r2SCAN, against HSE06's band edges run on CaTa₄O₁₁ (P6₃22, no. 182), tantalum-site chromium (CrTa) finished: donor ionization energy = 3.56 eV, acceptor transition level relative to the valence band maximum = 1.93 eV, depth of the defect's deepest level from the nearer band edge = 2.52 eV
r2SCAN, against HSE06's band edges run on orthorhombic YF3 (Pnma), interstitial Mg finished: donor ionization energy = 1.52 eV, acceptor transition level relative to the valence band maximum = 9.09 eV, depth of the defect's deepest level from the nearer band edge = 1.98 eV
a hydrogen-like model (on r2SCAN+rVV10's band mass) run on MgHg₂Cd₂Te₅ (I-4m2, no. 119), lithium in an interstitial position (Liᵢ) (remark: a hydrogen-like estimate) finished: donor ionization energy = 0.01 eV, depth of the defect's deepest level from the nearer band edge = 0.01 eV
r2SCAN, against HSE06's band edges run on CaGeO3 perovskite (Pnma), interstitial S finished: donor ionization energy = 1.48 eV, depth of the defect's deepest level from the nearer band edge = 1.90 eV
r2SCAN, against HSE06's band edges run on ZrTaN3 (Pnma), In on Zr's site finished: donor ionization energy = 0.34 eV, depth of the defect's deepest level from the nearer band edge = 0.12 eV, indium acceptor depth relative to the valence band edge = 0.12 eV
r2SCAN, against HSE06's band edges run on delta′-strontium metasilicate (P2₁/c, no. 14), fluorine in an interstitial position (Fᵢ) finished: donor ionization energy = 4.81 eV, acceptor transition level relative to the valence band maximum = 1.70 eV, depth of the defect's deepest level from the nearer band edge = 1.70 eV
r2SCAN, against HSE06's band edges run on Cu2HgSiTeS3 (Cm), interstitial Zn finished: donor ionization energy = 0.24 eV, depth of the defect's deepest level from the nearer band edge = 0.24 eV
r2SCAN+rVV10, against HSE06's band edges run on Mg₃ZnTe₄ (P-43m, no. 215), tellurium-site silicon (SiTe) finished: donor ionization energy = 2.15 eV, acceptor transition level relative to the valence band maximum = 1.43 eV, depth of the defect's deepest level from the nearer band edge = 1.39 eV
r2SCAN, against HSE06's band edges run on Sc₃IrO₆ (R-3, no. 148), hydrogen in an interstitial position (Hᵢ) finished: donor ionization energy = 2.20 eV, depth of the defect's deepest level from the nearer band edge = 1.67 eV, acceptor transition level relative to the valence band maximum = 1.67 eV, formation energy of H_i⁺ at the VBM = 0.38 eV
r2SCAN+rVV10, against HSE06's band edges run on Ag₂HgGeTeS₃ (Cm, no. 8), fluorine in an interstitial position (Fᵢ) finished: donor ionization energy = 0.66 eV, acceptor transition level relative to the valence band maximum = 0.14 eV, depth of the defect's deepest level from the nearer band edge = 0.14 eV
r2SCAN, against HSE06's band edges run on Mg₂GeS₄ (Pnma, no. 62), germanium-site zinc (ZnGe) finished: donor ionization energy = 2.79 eV, depth of the defect's deepest level from the nearer band edge = 1.59 eV
r2SCAN, against HSE06's band edges run on Zn₂GaPN₄ (I-4, no. 82), phosphorus-on-nitrogen antisite defect (PN) finished: donor ionization energy = 3.03 eV, depth of the defect's deepest level from the nearer band edge = 0.85 eV, defect-related photoluminescence (PL) peak energy = 2.65 eV, classical barrier for nonradiative carrier capture = 4.57 eV
r2SCAN, against HSE06's band edges run on MgZnS2 (P-4m2), interstitial Pd finished: donor ionization energy = 2.84 eV, depth of the defect's deepest level from the nearer band edge = 0.96 eV
r2SCAN+rVV10, against HSE06's band edges run on CdZnTe₂ (I-42d, no. 122), tellurium-site germanium (GeTe) finished: donor ionization energy = 1.68 eV, acceptor transition level relative to the valence band maximum = 0.59 eV, depth of the defect's deepest level from the nearer band edge = 0.61 eV
r2SCAN, against HSE06's band edges run on ZrSnO4 (Cmmm), Te on Sn's site finished: donor ionization energy = 1.32 eV, depth of the defect's deepest level from the nearer band edge = 1.32 eV
a hydrogen-like model (on r2SCAN's band mass) run on Be₂Sn₂AsP₃ (C2, no. 5), lithium in an interstitial position (Liᵢ) (remark: a hydrogen-like estimate) finished: donor ionization energy = 0.03 eV, depth of the defect's deepest level from the nearer band edge = 0.03 eV